Simulation summary

With r2SCAN+rVV10, we obtain for the (001) facet of tetragonal Mg4VO5 (magnesium vanadium oxide) in No. 87 a CBM depth below vacuum (semi-local functional) of -0.18 eV and an IE (semilocal DFT) of 1.90 eV. Calculations on tetragonal ordered Mg0.5Cd0.5Te(100) in No. 115 with r2SCAN+rVV10 yield a CBM depth below vacuum (semi-local functional) of 3.88 eV and an IE (semilocal DFT) of 5.85 eV. With r2SCAN+rVV10, we obtain for orthorhombic NaSi2N3(110) in No. 36 a CBM depth below vacuum (semi-local functional) of -0.38 eV and an IE (semilocal DFT) of 4.54 eV. Calculations on wurtz-kesterite Cu2ZnSiS4(010) with r2SCAN+rVV10 yield a CBM depth below vacuum (semi-local functional) of 3.27 eV and an IE (semilocal DFT) of 5.42 eV. Calculations on the (100) surface of Pb3V2O8 in P21/c with DFT (r2SCAN) yield a CBM depth below vacuum (semi-local functional) of 2.43 eV and an IE (semilocal DFT) of 5.79 eV. With DFT (r2SCAN), we obtain for monoclinic BaZn(SeO3)2(010) in No. 14 a CBM depth below vacuum (semi-local functional) of 2.28 eV and an IE (semilocal DFT) of 6.56 eV. With DFT (r2SCAN), we obtain for orthorhombic ZnGeN2(010) in No. 33 a CBM depth below vacuum (semi-local functional) of 4.00 eV and an IE (semilocal DFT) of 6.29 eV. With r2SCAN+rVV10, we obtain for melilite-type Ca2BeSi2O7(101) (remark: about 1.5 eV more on a face of like energy) a CBM depth below vacuum (semi-local functional) of 1.14 eV and an IE (semilocal DFT) of 6.90 eV. Calculations on the (001) surface of NaMgSb in P4/nmm with r2SCAN+rVV10 yield a CBM depth below vacuum (semi-local functional) of 1.76 eV and an IE (semilocal DFT) of 3.21 eV. Calculations on the (010) facet of orthorhombic CsDyHgTe3 (cesium dysprosium mercury telluride) in No. 63 with r2SCAN+rVV10 (remark: 4f levels left out) yield a CBM depth below vacuum (semi-local functional) of 1.54 eV and an IE (semilocal DFT) of 2.82 eV. Calculations on the (100) surface of γ-Ca2SiO4 in Pnma with DFT (r2SCAN) yield a CBM depth below vacuum (semi-local functional) of -0.03 eV and an IE (semilocal DFT) of 4.77 eV. With r2SCAN+rVV10, we obtain for rhombohedral Ge3As2Te6(0001) in No. 166 a CBM depth below vacuum (semi-local functional) of 4.27 eV and an IE (semilocal DFT) of 4.47 eV. Calculations on trigonal La2O2Se(01-11) in No. 164 with r2SCAN+rVV10 yield a CBM depth below vacuum (semi-local functional) of 2.25 eV and an IE (semilocal DFT) of 4.96 eV. Calculations on monoclinic Pb3(BO3)2(001) in No. 12 with r2SCAN+rVV10 yield a CBM depth below vacuum (semi-local functional) of 2.30 eV and an IE (semilocal DFT) of 5.32 eV. Calculations on monoclinic NiTeO4(11-1) in No. 14 with r2SCAN+U+rVV10 yield a CBM depth below vacuum (semi-local functional) of 6.36 eV and an IE (semilocal DFT) of 8.14 eV. Calculations on CrVO4-type AlPO4(112) with r2SCAN+rVV10 yield a CBM depth below vacuum (semi-local functional) of 1.94 eV and an IE (semilocal DFT) of 8.08 eV.